Calculated properties

At the HSE06 with spin-orbit coupling where it matters, averaged at 300 K, over all directions level, Cu2SiTe2Se (space group Cmc21) shows a mean hole mass in HSE06 of 0.72 mₑ.